DFT results

| Compound | Case | Theory | Nearest-neighbor Y–O distance (2 O atoms) [angstrom] | Y–O stretching force constant for the 2 nearest O neighbors [eV/Å²] | Y–O distance (3rd to 4th nearest O atoms) [angstrom] | Y–O stretching force constant for the 3rd to 4th nearest O atoms [eV/Å²] | d(Y–O) for the 5th–6th nearest O atoms [angstrom] | Y–O stretching force constant for the 5th to 6th nearest O atoms [eV/Å²] |
|---|---|---|---|---|---|---|---|---|
| cubic indium sesquioxide | substitutional Y impurity at the In site, indium site of C2 point symmetry, defect with charge +2 e | HSE | 2.19 | 7.3 | 2.21 | 7.2 | 2.21 | 5.6 |